tetragonal Au1 Li1 Sb1 (#93) by r2SCAN+D3(BJ) => volume 22 Å³ per atom
trigonal Ga1 In2 Sb3 (#156), +2% (0001) biaxial strain by GGA-PBEsol => strain normal to the (0001) plane -1.197 %
Si-XII, -1% (0001) biaxial strain by GGA-PBEsol => energy relative to the unstrained cell 2.279 meV/atom, mean in-plane stress, positive in tension -2.048 GPa
TaN (P63/mmc) by LAK (remark: doubtful) => mean Fermi velocity 5.256 10⁵ m/s
monoclinic ordered Al₀.₅Ga₀.₅P₀.₇₅As₀.₂₅ (#6) by GGA-PBEsol => density 3.584 g/cm³, mean distance to the nearest neighbour 2.374 Å, lattice constant a 6.399 Å, lattice constant b 3.888 Å, lattice constant c 6.728 Å, β of the conventional cell 90.03 °
SrRuO3 (I4/mcm), +2% biaxial strain in the (001) plane by RPBE => density of states within about 0.2 eV of the Fermi level 0.490 states/eV per atom, spin polarisation near the Fermi level -33.85 %, largest spin moment on one atom 1.267 μB [experiment: unstrained SrRuO3 (perovskite, Pnma): ordered moment 1.4 μB (for Ru, neutron diffraction)]
GeSb2STe3, sheet by LAK (remark: doubtful) => ionization potential 5.0 eV
orthorhombic Cl5 Hf2 Si1 Sr2 (#71) by GGA-PBEsol => longest distance from Si to its first shell of neighbours 2.536 Å
tetragonal ordered SrHf₀.₅Ti₀.₅O₃ (#87), +1.2% (001) biaxial strain by GGA-PBEsol (remark: doubtful) => hole mass (harmonic mean over directions) 1.809 m_e
rhombohedral ordered ScIn₀.₅Al₀.₅O₃ (#146), at 6 GPa by AM05 => volume 11 Å³ per atom
trigonal In1 S3 Zr2 (#164) by MACE-MPA-0 (machine-learned potential) => volume 21 Å³ per atom
cubic Al1 N1 (#225) by GGA-PBE => density 4.040 g/cm³, mean distance to the nearest neighbour 2.035 Å, lattice constant a 4.069 Å, mean distance from the Al site to its 6 nearest neighbours 2.035 Å [experiment: a = 4.045 Å (rock-salt (B1), X-ray powder diffraction); Al1 N1 (hexagonal, P63mc): density 3.2 g/cm³]
orthorhombic H1 Li1 O1 (#63) by r²SCAN => calculated smallest direct gap 4.477 eV
B4 MgO by GGA-PBEsol => density 2.824 g/cm³, mean distance to the nearest neighbour 1.975 Å, lattice constant a 3.302 Å, lattice constant c 5.020 Å, mean distance from the Mg site to its 4 nearest neighbours 1.980 Å [experiment: MgO (periclase, Fm-3m): density 3581 kg/m³ (X-ray density)]
GeC (R-3m) by GFN1-xTB (tight binding) => volume 13 Å³ per atom
ZrNbN2 (P4/mmm), +2.4% biaxial strain in the (001) plane by PW91 => density of states within about 0.2 eV of the Fermi level 0.483 states/eV per atom, mean in-plane stress, positive in tension 13.07 GPa